DFT results

At the r²SCAN+rVV10//rev-vdW-DF2 level, SiH3Cl(a) → SiH3(a) + Cl(a) on Si-terminated t-MoSi2(112) predosed to a coverage of 16.9 F atoms/nm² (lateral cell area: 1.24 nm²) (remark: not checked against measurements; the surface itself rearranges; the layer rearranges into a higher form than its reference, and a lower one may exist; the layer has a lower arrangement that the search missed; may include a further rebuilding of the surface) shows a reaction energy E_rxn, non-interacting separate adsorbates of 1.11 eV.